{"formula": "amorphous HfO2 with 6.7 F/nm²", "case": "reaction Hf* + 4 F* + 4 SiI4(g) → Hf vacancy + HfI4(g) + 4 SiFI3(g) at a top Hf atom (originally bonded to 5 F and 1 O), 1.19 nm² cell", "xc": "r2SCAN+rVV10", "remark": "this method missed its lab check on which materials etch; one patch of a glass that a learned potential made; the surface is metastable, as it has a lower form", "overall reaction energy per atom removed [eV]": 3.34}
{"formula": "Si0.5Ge0.5(100)-(2×1), with one H on each dimer atom", "case": "etch step (*Si)Ge(OH)3 + H2O(g) → *SiH + Ge(OH)4(g) (H2O breaking the last Ge-Si back bond; once the site has reacted with 2 H2O), at the Ge that starts bonded to O at 1.78, O at 1.79, O at 1.80 and Si at 2.39 Å, whose 2.39 Å bond breaks, 1.22 nm² cell", "xc": "r2SCAN+rVV10", "remark": "one random arrangement of the alloy", "zero-point correction to the adsorption energy before reaction [eV]": 0.09}
{"formula": "gas-phase reaction Sc(dmae)3 → Sc(dmae)2 + dmae", "case": "dmae: 2-dimethylaminoethoxo", "xc": "r2SCAN-D4//PBE0-D3(BJ)", "remark": "not checked against measurements; the functionals disagree widely", "bond dissociation enthalpy at 298 K [kJ/mol]": 480.1}
{"formula": "(0001)-oriented wurtzite Al0.86Sc0.14N between shorted (111)-oriented platinum electrodes", "case": "8 cation planes thick, ordered alloy with zigzag chains of the rarer cation, fcc Pt strained to fit the film, abrupt single-domain model", "xc": "TASK on r2SCAN+rVV10 geometries", "remark": "not checked against measurements", "out-of-plane electric field in the film (negative if it opposes the polarization) [MV/cm]": 1.4}
{"formula": "In2O3 (Ia-3) with Nb on 3.12% of the In sites (9.5×10²⁰ cm⁻³)", "case": "periodic array of neutral dopants, site beside 6 O, at the undoped r2SCAN lattice, site symmetry 2, no spin-orbit coupling", "xc": "LAK on r2SCAN geometries", "remark": "the same calculation in HSE06 missed its lab check; another form is close in energy, and other methods may prefer it", "rise of the absorption edge (undoped host with as many electrons in rigid bands) [eV]": 1.680, "optical effective mass (undoped host with as many electrons in rigid bands) [m_e]": 0.463, "unscreened plasma energy (undoped host with as many electrons in rigid bands) [eV]": 2.39}
{"formula": "amorphous oxide with a metal composition of In:Ga:Zn = 1:1:4", "case": "O atom (bonded to 4 Zn; 3.66 Å from the defect) at an O vacancy (charge +2; the missing O was bonded to 1 Ga and 3 Zn; nearest metals Zn at 2.2 Å, Zn at 2.4 Å, Ga at 2.4 Å, Zn at 2.6 Å and Ga at 3.1 Å)", "xc": "r2SCAN meta-GGA", "remark": "such values missed their lab check; a learned potential made the glass", "quadrupole coupling C_Q of ¹⁷O [MHz]": 2.99, "field-gradient asymmetry η": 0.38}
{"formula": "silicon (001)-2x1 passivated with chlorine except at the sites involved", "case": "reaction SiHCl3(g) → SiCl3* + H* (dissociative adsorption) at the two atoms of one dimer (bare Si and bare Si), 2.36 nm² cell", "xc": "r2SCAN+rVV10", "change in the cell's outward dipole (at the transition state, from the surface before the step) [e Å]": 0.11, "Hirshfeld charge of the reacting H atom (at the transition state) [e]": -0.06, "change in the cell's outward dipole (with the products adsorbed, from the surface before the step) [e Å]": -0.01}
{"formula": "free-standing (100) slab of polar orthorhombic (Pca21) Hf0.5Zr0.5O2 with 8 cation layers", "case": "polar axis c, Hf and Zr in alternate planes, in-plane lattice relaxed, with areas as cut, bare, faces named by its polarization as cut", "xc": "r2SCAN+rVV10", "remark": "not checked against measurements; the film left that phase as it relaxed, and what it became depends on the search", "mean bond length of O bound to 2 cations (at the polarization's negative face) [Å]": 1.98, "mean Bader charge of O bound to 2 cations (at the polarization's negative face) [e]": -1.24, "mean bond length of O bound to 4 cations (at the polarization's negative face) [Å]": 2.22, "mean Bader charge of O bound to 4 cations (at the polarization's negative face) [e]": -1.36}
{"formula": "an isolated pair of neutral S and Sb atoms", "case": "lowest electronic state found, relative to the separate atoms", "xc": "scalar-relativistic CCSD(T)", "remark": "not checked against measurements", "interaction energy (0.4 Å apart) [eV]": 2772.6, "interaction energy (0.45 Å apart) [eV]": 2009.4, "interaction energy (0.5 Å apart) [eV]": 1499.7, "interaction energy (0.6 Å apart) [eV]": 891.0, "interaction energy (0.7 Å apart) [eV]": 534.2, "interaction energy (0.8 Å apart) [eV]": 324.9}
{"formula": "amorphous SiO2 with 4.1 OH per nm²", "case": "reaction O-H* + AlMe3 → O-AlMe2* + CH4 (first ligand exchange), 1.45 nm² cell", "xc": "transition-state theory on RPBE//r2SCAN+rVV10", "remark": "r2SCAN+rVV10 missed its lab check on barriers; one patch of a glass that a learned potential made", "log10 of the rate constant of crossing the barrier in s⁻¹ (from the adsorbed state, 100 °C)": 9.2, "log10 of the rate constant of crossing the barrier in s⁻¹ (from the adsorbed state, 200 °C)": 10.0, "log10 of the rate constant of crossing the barrier in s⁻¹ (from the adsorbed state, 300 °C)": 10.5}
{"formula": "clean Ru(0001)", "case": "dicarbonyl(cyclopentadienyl)(ethyl)ruthenium adsorbed on a full inhibitor layer of bis(dimethylamino)dimethylsilane (bound by SiMe2(NMe2)2 → SiC6H17N2* + ½ H2; 1.9 per nm²), less one molecule per cell,, 1.57 nm² cell, gas at 10 Pa", "xc": "transition-state theory on optB88-vdW//r2SCAN+rVV10", "remark": "not checked against measurements; with estimated vibrations", "log10 of the equilibrium fractional coverage by the intact molecule, ignoring reactions (250 °C)": 0.0}
{"formula": "the aqueous equilibrium [Si(C2O4)(OH)3]⁻ + H2O ⇌ [Si(C2O4)(OH)4]²⁻ + H⁺", "case": "ligand, in any protonation state: oxalate", "xc": "r2SCAN-D4/SMD//B3LYP-D4 with 12 explicit outer waters", "remark": "the same calculation in ωB97M-V/SMD missed its lab check; the method's mean absolute error on like measurements is 2.6 log units", "pKa at 25 °C": 6.9}
{"formula": "(10-10)-oriented GaN whose outermost Ga atoms each carry one NH2 and whose outermost N atoms each carry one H", "case": "Cl atom (in Cl3Hf; bonded to Hf; accepting an H bond from N; one of 3 alike) of the adsorbed product of the step N-H* + HfCl4 → N-HfCl3* + HCl, coverage 1.01 per nm²", "xc": "PBEsol ΔSCF on r2SCAN+rVV10 geometries", "remark": "not checked against measurements; the product may have lower forms", "core-level Cl 2p3/2 binding-energy shift (relative to Cl bonded to Hf in gaseous HfCl4) [eV]": -3.39}
{"formula": "CuCl2(001)", "case": "reaction CuH* + Cl* → Cu vacancy + CuHCl(g) at a top Cu atom (originally bonded to 4 Cl), 1.67 nm² cell", "xc": "HSE06-D3(BJ)//r2SCAN+rVV10", "remark": "not checked against measurements; a lower magnetic state may exist; a state may be metastable; its electronic state is in doubt", "desorption energy of the etch product [eV]": 3.58}
{"formula": "hafnium silicate (HfSiO4)", "sg": "I4_1/amd", "case": "vacancy on the O sublattice (V_O), net spin 1 μB at charge -1 and 0 μB at charge -2", "xc": "HISS", "remark": "one charge is never the lowest (negative U); the spin is unsure; a lower electronic state was found; such values missed their lab check", "vertical photoionization energy (electron release from charge -2) [eV]": 2.21, "vertical emission energy if radiative (hole capture at charge -2) [eV]": 6.00, "vertical photoionization energy (hole release from charge -1) [eV]": 8.19}
{"formula": "B3 aluminum arsenide", "case": "vacancy on the Al sublattice (V_Al), in its lowest form at each charge", "xc": "HSE06 hybrid DFT", "remark": "the same atoms are lower as another defect; the spin is unsure; not checked against measurements", "lowest principal value of the elastic dipole (positive if it expands the crystal) (charge +1, Fermi level at the valence band top) [eV]": 1.4, "middle principal value of the elastic dipole (positive if it expands the crystal) (charge +1, Fermi level at the valence band top) [eV]": 3.2, "highest principal value of the elastic dipole (positive if it expands the crystal) (charge +1, Fermi level at the valence band top) [eV]": 3.2}
{"formula": "reaction of [In(NH3)5(H2O)]³⁺ with NH3 in water to yield [In(NH3)6]³⁺ and H2O", "xc": "r2SCAN-D4/SMD//B3LYP-D4 with 12 explicit outer waters", "remark": "the same calculation in ωB97M-V/SMD missed its lab check; the method's mean absolute error on like measurements is 1.9 log units", "log10 of the binding constant at 25 °C": 1.3}
{"formula": "gas-phase abstraction pathway from CrO2Cl2 + H to CrO2Cl + HCl", "xc": "CCSD(T)//ωB97X-D3(BJ)", "remark": "the same calculation in ωB97M-V missed its lab check on transition metals' reaction enthalpies; a large T1 diagnostic", "reaction enthalpy at 298 K [kJ/mol]": -142.0}
{"formula": "wurtzite GaN with In on 8.33% of the cation sites", "case": "(0001) film at 0% biaxial strain, one quasi-random Ga44In4N48 cell, single domain", "xc": "DFT-LDA", "remark": "not checked against measurements", "elastic constant C11 [GPa]": 350, "elastic constant C12 [GPa]": 136, "elastic constant C13 [GPa]": 101, "elastic constant C33 [GPa]": 388, "elastic constant C44 [GPa]": 91}
{"formula": "a-InZnO (In:Zn = 2:1)", "case": "O atom (bonded to 4 In at 2.12 to 2.27 Å), defect-free, quenched sample 2", "xc": "r2SCAN meta-GGA", "remark": "such values missed their lab check; a learned potential made the glass", "quadrupole coupling C_Q of ¹⁷O [MHz]": 1.63, "field-gradient asymmetry η": 0.65}
{"formula": "gaseous Rh(MeCp)(CO)2", "case": "name: dicarbonyl(methylcyclopentadienyl)rhodium", "xc": "PBE0-D3(BJ)//ωB97X-D3(BJ)", "remark": "not checked against measurements", "vertical ionization energy [eV]": 7.47, "adiabatic ionization energy [eV]": 7.17, "adiabatic electron affinity [eV]": 0.54, "anion vertical detachment energy [eV]": 1.30}
{"formula": "Pca2₁ ZrO2", "case": "(111) film at -3% biaxial strain, uniform polarization reversal through the tetragonal structure", "xc": "GGA-PBEsol", "remark": "not checked against measurements; the tetragonal structure is distorted", "switching barrier [meV per formula unit]": 21.7, "spontaneous polarization (half the charge switched along c) [μC/cm²]": 60.5}
{"formula": "Ge-doped β-Ga2O3 (C2/m, 2.5% of Ga sites substituted, 9.5×10²⁰ cm⁻³)", "case": "periodic array of neutral dopants, site beside 4 O, at the undoped r2SCAN lattice, site symmetry m, no spin-orbit coupling", "xc": "LAK on r2SCAN geometries", "remark": "the same calculation in HSE06 missed its lab check; another form is close in energy, and other methods may prefer it", "calculated change in the band gap (undoped host with as many electrons in jellium) [eV]": -0.005, "rise of the absorption edge (undoped host with as many electrons in jellium) [eV]": 1.024, "optical effective mass (undoped host with as many electrons in jellium) [m_e]": 0.427, "unscreened plasma energy (undoped host with as many electrons in jellium) [eV]": 1.75}
{"formula": "the gas-phase dissociative electron attachment e⁻ + CF3CF2CHF2 → CHF2CF2 + CF3⁻", "case": "parent molecule: 1,1,1,2,2,3,3-heptafluoropropane", "xc": "PBE0-D3(BJ)//ωB97X-D3(BJ)", "remark": "not checked against measurements", "thermochemical threshold energy at 0 K [eV]": 2.23}
{"formula": "amorphous InGaZnO4 cooled from the melt at 3 K/ps", "case": "O atom (bonded to 2 Ga and 1 Zn; 2.80 Å from the defect) at interstitial H (charge -1; as H on metal; nearest metals In at 1.7 Å, Zn at 2.5 Å, Ga at 2.7 Å, Ga at 2.7 Å and Ga at 3.6 Å)", "xc": "HSE06 on r2SCAN geometries", "remark": "such values missed their lab check; a learned potential made the glass; usually not the lowest form at this charge; includes a lasting rearrangement of the glass", "quadrupole coupling C_Q of ¹⁷O [MHz]": 4.85}
{"formula": "CaF2-type cobalt disilicide", "case": "vanadium incorporated on the Co sublattice", "xc": "r2SCAN meta-GGA", "remark": "not checked against measurements", "relaxation volume [Å³]": 7.3, "slope of the formation energy with tensile biaxial strain in the (001) plane (minimum over orientations) [meV/%]": -279, "slope of the formation energy with tensile biaxial strain in the (001) plane (maximum over orientations) [meV/%]": 32, "slope of the formation energy with tensile strain under uniaxial stress along [100] (minimum over orientations) [meV/%]": -87, "slope of the formation energy with tensile strain under uniaxial stress along [100] (maximum over orientations) [meV/%]": 107}
{"formula": "single Mo adatom on Co(0001) with 0.25 ML Mg substituted into the top layer", "xc": "transition-state theory on r2SCAN+rVV10 with RPBE's prefactor", "remark": "not checked against measurements; the adatom is metastable, as it's lower once it enters or rearranges the surface; the added element's arrangement is assumed", "rate per path of hopping in the easiest direction (25 °C) [s⁻¹]": 4e-05, "rate per path of hopping in the easiest direction (100 °C) [s⁻¹]": 0.11, "rate per path of hopping in the easiest direction (250 °C) [s⁻¹]": 930, "rate per path of hopping in the easiest direction (400 °C) [s⁻¹]": 140000}
{"formula": "a-InZnO (In:Zn = 1:1)", "case": "In atom (neighbours O at 2.16, 2.20, 2.22, 2.23 and 2.23 Å; H at 1.90 Å; nearest metal In at 3.19 Å; 1.9 Å from the defect) at an O vacancy holding two H (charge 0; as two H on metals; the missing O was bonded to 4 In; nearest metals In at 2.1 Å, In at 2.1 Å, In at 2.3 Å, In at 2.5 Å and In at 3.5 Å)", "xc": "HSE06 ΔSCF on r2SCAN geometries", "remark": "not checked against measurements; a learned potential made the glass; includes a lasting rearrangement of the glass", "core-level In 3d binding-energy shift (relative to its element's mean in the defect-free film) [eV]": 0.09}
{"formula": "B–O bond scission via acidic hydrolysis with H3O⁺(aq) in the BF2–OSi(OH)3 cluster model of borosilicate glass", "case": "3 further explicit waters, etchant at 1 mol/L, associative path", "xc": "B3LYP-D4/C-PCM", "remark": "this method missed its lab check; rough, as its top isn't a saddle; a lower path may exist; probably too high, as the hydronium must stay beside the bond", "Gibbs energy rise at 25 °C (between the two points that set ωB97M-V's barrier) [kJ/mol]": 38.4}
{"formula": "SiHCl3 on fluorinated wurtzite ZnO(10-10) with 11.9 F/nm²", "case": "coverage 0.75 per nm², intact", "xc": "r2SCAN+rVV10", "remark": "the surface is metastable, as it has a lower form; at best metastable, as a reacted form is lower in r2SCAN+rVV10", "net Bader charge on the adsorbate [e]": 0.05, "vacuum level shift on adsorption [eV]": -0.32}
{"formula": "isolated neutral Kr–W atom pair", "case": "lowest electronic state found, relative to the separate atoms", "xc": "scalar-relativistic LDA", "remark": "not checked against measurements", "interaction energy (0.35 Å apart) [eV]": 9052.4, "interaction energy (0.4 Å apart) [eV]": 6194.0, "interaction energy (0.45 Å apart) [eV]": 4370.1, "interaction energy (0.5 Å apart) [eV]": 3126.2, "interaction energy (0.6 Å apart) [eV]": 1635.1, "interaction energy (0.7 Å apart) [eV]": 919.1}
{"formula": "hafnium triiodide (HfI3)", "sg": "P6_3/mcm", "case": "r2SCAN structure", "xc": "r2SCAN+SOC", "remark": "without dispersion, so weakly bound layers or chains may lie too far apart", "product ρλ of resistivity and mean free path (constant mean free path, along a) [×10⁻¹⁶ Ω m²]": 227, "product ρλ of resistivity and mean free path (constant mean free path, along c) [×10⁻¹⁶ Ω m²]": 30.2, "product ρλ of resistivity and mean free path (constant mean free path, from the conductivity's mean over directions) [×10⁻¹⁶ Ω m²]": 71.5}